First-principles data

Task: estimate the PET-OMat-S (machine-learned potential) result for TaTiMn (space group No. 74).
Answer: bulk modulus 204 GPa

Task: estimate the PBEsol result for InAl2AsBi2 (space group No. 156).
Answer: bulk modulus 46 GPa

Task: estimate the PBEsol result for OsGaIn (space group I4mm).
Answer: bulk modulus 157 GPa

Q: What does PBEsol give for SrAlGaPo4 (space group No. 23)?
A: The bulk modulus is 27 GPa.

Task: estimate the MACE-MPA-0 (machine-learned potential) result for CoPdCu (space group Imm2).
Answer: bulk modulus 153 GPa

Q: What does PBEsol give for YSc4InN6 (space group No. 6)?
A: The bulk modulus is 196 GPa.

Task: estimate the PET-OMat-S (machine-learned potential) result for Sc4Al3N7 (space group No. 160).
Answer: bulk modulus 213 GPa

Q: What does PET-OMAD-S (machine-learned potential) give for ZrSi4C5 (space group No. 82)?
A: The bulk modulus is 192 GPa.

Task: estimate the LDA result for Cd2Hg2STe3 (space group P3m1).
Answer: bulk modulus 48 GPa

Q: What does SevenNet-l3i5+D3(BJ) (machine-learned potential) give for LaAuS3 (space group No. 11)?
A: The bulk modulus is 55 GPa.

Q: What does PET-MAD-S 1.6 (machine-learned potential) give for Sr3GeN3 (space group R-3)?
A: The bulk modulus is 69 GPa.

Task: estimate the PBEsol result for BaMgLa2O5 (space group No. 71).
Answer: bulk modulus 116 GPa

Q: What does PET-OMAD-S (machine-learned potential) give for MgNiP (space group No. 129)?
A: The bulk modulus is 106 GPa.

Task: estimate the Stillinger-Weber (force field) result for Hg4SSeTe2 (space group No. 156).
Answer: bulk modulus 49 GPa

Q: What does PET-OMat-S+D3(BJ) (machine-learned potential) give for Al4AsP3 (space group Amm2)?
A: The bulk modulus is 84 GPa.

Q: What does PET-OMat-S (machine-learned potential) give for CaScB4 (space group No. 191)?
A: The bulk modulus is 143 GPa.

Task: estimate the PBEsol result for MgAs2O6 (space group P-31m).
Answer: bulk modulus 141 GPa

Task: estimate the PET-OMat-S (machine-learned potential) result for CaHgI2 (space group No. 166).
Answer: bulk modulus 4 GPa

Task: estimate the PET-MAD-S 1.6 (machine-learned potential) result for Hg3STeSe (space group No. 9).
Answer: bulk modulus 46 GPa

Q: What does PET-OMAD-S (machine-learned potential) give for AuAg (space group No. 187)?
A: The bulk modulus is 140 GPa.

Q: What does PET-OMat-S (machine-learned potential) give for HIrS2 (space group No. 156)?
A: The bulk modulus is 37 GPa.

Q: What does PET-OMat-S (machine-learned potential) give for Sn4AsI2Br3 (space group No. 12)?
A: The bulk modulus is 15 GPa.

Task: estimate the MACE-MPA-0 (machine-learned potential) result for Li4SrAs2 (space group No. 166).
Answer: bulk modulus 39 GPa

Task: estimate the PBEsol result for BaMgPt2Zn (space group I-4m2).
Answer: bulk modulus 81 GPa